Computed values

Formula; Space group; Method; Remark; Mean electron mass [m_e]
Al2Si2S5O; Cm; GGA-PBEsol; doubtful; 0.59
AsB5N2P2; No. 119; TASK; -; 0.26
Al2AsCuTe2; No. 119; TASK; -; 0.31
AsSScSe3; No. 1; GGA-PBEsol; -; 0.56
BeCdGe2P4; No. 82; GGA-PBEsol; doubtful; 0.25
S2Se2SiSn; No. 5; HSE; doubtful; 0.99
Cl4CsIn2Tl; No. 10; MS2; doubtful; 0.46
HfO8Zr3; No. 21; GGA-PBEsol; -; 0.62
Al2O11Ti4; No. 2; rVV10; doubtful; 2.85
Cl2I2K2Mg; No. 139; r²SCAN; -; 0.44
BeCuGaSe3; No. 8; LDA; -; 0.09
Ag2HgGeTe3S; Cm; r²SCAN; -; 0.08
Br4Rb2Se; No. 139; LDA; -; 0.64
NaAuS3; C2/c; LDA; -; 0.60
HgPb3Te4; No. 6; r²SCAN; -; 0.30
S5SeSn3; No. 156; LDA; -; 0.40
BiSiTe3; No. 162; r2SCAN+D3(BJ); -; 0.25
Br2ClTl3; No. 164; GGA-PBEsol; doubtful; 0.30
Se2TeY2; No. 71; GGA-PBEsol; -; 0.35
Be2Mg2SeTe3; No. 115; r²SCAN; -; 0.35
CuOSY; No. 129; r²SCAN; -; 0.36
Sr2CaTe3; P-3m1; WC; -; 0.35
AgGaSe4Si; No. 82; TASK; -; 0.28
CdCu2O4; No. 141; r²SCAN; -; 1.25
Ag2PbSiS2Se2; Fmm2; GGA-PBEsol; -; 0.31
B4N3P; Cm; vdW-DF2; -; 0.42
SSc2Se2; No. 12; r²SCAN; doubtful; 0.44
NaLaSnO4; P4/nmm; r2SCAN+D3(BJ); -; 0.43
Ba2O6TlV; No. 225; GGA-PBEsol; -; 0.33
InN2Sc; No. 129; LDA; doubtful: the gap is so narrow that the bands may be inverted; 0.28
STe4Zn5; No. 82; HSE; -; 0.13
O4PtTe; No. 82; r²SCAN; -; 0.61